DFT results

With DFT (r2SCAN), we obtain for CrKGeO4 [P213, No. 198] a maximum local spin moment of 2.760 Bohr magnetons.
Calculations on Nb2TiN3 [I4/mmm] with SevenNet-0 (machine-learned potential) yield a volume of 10.8 Å^3/atom.
Calculations on rocksalt indium mononitride [Fm-3m, No. 225] with PBEsol+SOC yield a density of electronic states g(E) within roughly 0.2 eV on either side of the Fermi level of 0.009 states/eV per atom.
With DFT-PBEsol, we obtain for AgCs2AsCl6 [P4/mmm, No. 123] (at the lattice parameters of Cs2AgSbCl6) a density of electronic states g(E) within roughly 0.2 eV on either side of the Fermi level of 0.150 states/eV per atom.